DFT results

formula; space group; system; method; result; expt.
Hg2V6Ta3B16; R-3m, rhombohedral; -; r²SCAN; "density 9.28 g/cm³; energy above competing phases 73 meV/atom; cohesive energy 6.29 eV/atom; states at Fermi level 0.36 per eV per atom"; -
MnCe2N3; Immm, orthorhombic; -; r²SCAN+rVV10; "density 7.68 g/cm³; energy above competing phases -109 meV/atom; cohesive energy 5.97 eV/atom; states at Fermi level 0.68 per eV per atom"; -
Mg3N2; Pbcn, orthorhombic; spin-paired calculation; r²SCAN; "density 2.88 g/cm³; cohesive energy 3.78 eV/atom"; "Mg3N2 (Ia-3): cohesive energy 439.58 kcal/mol (0 K); Mg3N2 (Mn2O3 type, Ia-3): density 2.712 g/cm³"
ZrPd2Te4; P3m1, trigonal; -; vdW-DF-cx; "density 7.95 g/cm³; energy above competing phases 71 meV/atom; states at Fermi level 0.59 per eV per atom"; -
HfY2Ca2Si3O13; P-1, triclinic; -; r²SCAN+rVV10; "density 4.76 g/cm³; energy above competing phases 36 meV/atom; cohesive energy 6.92 eV/atom"; -
Y5Co3; Cmcm; -; r²SCAN; "density 5.40 g/cm³; energy above competing phases 51 meV/atom; cohesive energy 4.38 eV/atom; states at Fermi level 0.60 per eV per atom"; -
CaAuBF10; R-3, rhombohedral; -; r²SCAN+rVV10; "density 4.41 g/cm³; energy above competing phases 13 meV/atom; cohesive energy 4.07 eV/atom"; -
Ta5Hf3C6N3; P-31m, trigonal; -; r²SCAN; "density 12.84 g/cm³; energy above competing phases 118 meV/atom; cohesive energy 7.96 eV/atom; states at Fermi level 0.24 per eV per atom"; -
Sn4Co4Mn2Nb; P4/mmm, tetragonal; -; r²SCAN; "density 7.37 g/cm³; energy above competing phases 261 meV/atom; cohesive energy 3.98 eV/atom; states at Fermi level 0.50 per eV per atom"; -
HgCu2O4; I41/a, tetragonal; -; r²SCAN+U+rVV10; "density 8.50 g/cm³; energy above competing phases 53 meV/atom"; -
CsSbSe3; P21; -; r²SCAN+rVV10; "density 4.64 g/cm³; energy above competing phases 36 meV/atom; cohesive energy 2.99 eV/atom"; -
IrIn14La16TlO48; P-1, triclinic; -; r²SCANh; density 7.44 g/cm³; -
Al4NiFe3; P4/mmm, tetragonal; -; r²SCAN; "density 5.66 g/cm³; energy above competing phases 33 meV/atom; states at Fermi level 0.37 per eV per atom"; -
MgGeN2; P-6, hexagonal; -; r²SCAN; "density 3.68 g/cm³; cohesive energy 4.36 eV/atom"; MgGeN2 (Pna21): density 4.41 g/cm³ (X-ray density, X-ray powder diffraction)
Ra2Hf6N9; P-31m; -; r²SCAN; "density 10.66 g/cm³; energy above competing phases 20 meV/atom; cohesive energy 6.62 eV/atom; states at Fermi level 0.10 per eV per atom"; -
Mo2AlCuO8; P-1, triclinic; -; r²SCAN; "density 3.78 g/cm³; energy above competing phases 38 meV/atom; cohesive energy 5.57 eV/atom"; -